Computed values

With GGA-PBEsol, we obtain for C2NbV (space group P-6, hexagonal) a formation energy of 0.01 eV per atom.

With GGA-PBEsol, we obtain for a BaCaF4(11-20) slab (space group R-3m, rhombohedral) (d_slab = 6.2 Å) a surface energy of 0.43 J/m².

Calculations on MgS2Se2Zn3 (space group P3m1, trigonal) with WC yield a computed widest gap near the Fermi level of 1.738 eV and a computed gap between filled and empty levels of 1.738 eV.

Calculations on a neutral Nb vacancy in beta-Nb2N (space group P-31m) (27-atom cell, N-rich) with MACE-MPA-0 (machine-learned potential) yield a formation energy of 1.24 eV.

With GGA-PBEsol, we obtain for a Ge dopant on a Si site (GeSi) (next to 2 Co and 2 Ni) in Co3NiSi8 (space group Cmmm, orthorhombic) (with 3.12% germanium) a density of states within about 0.4 eV of the Fermi level of 0.262 states/eV per atom.

With optB88-vdW, we obtain for V2Fe2BiAs (space group P-4m2) a highest zone-centre vibration of the computed cell of 335.7 cm⁻¹.

With PET-MAD-S 1.6 (machine-learned potential), we obtain for the (010) surface of Rb2CaHfSe4 (space group C2/m) (6.1 Å film) a surface energy of 0.58 J/m².

Calculations on Se2SnZn (space group R3m, rhombohedral) with PBEsol+D3 yield a volume of 25.9 Å³ per atom.

With r²SCAN, we obtain for a Si3Sn(11-20) slab (space group P3m1, trigonal) (4.0 Å layer with hydrogen surface passivation) a computed smallest direct gap of 3.321 eV.

Calculations on D019 Ni3Sn with GGA-PBE yield a lattice constant a of 5.312 Å and a lattice constant c of 4.258 Å. In experiments on it, a = 5.29 Å (hP8).

Calculations on Al6As4BiSb (space group C222, orthorhombic) with LAK (remark: doubtful: it includes the strain energy of another functional's geometry) yield a formation energy of -0.36 eV per atom.

With LDA, we obtain for an AuCoSi4(11-20) slab (space group R-3m, rhombohedral) (d_slab = 5.9 Å) a work function of 5.05 eV.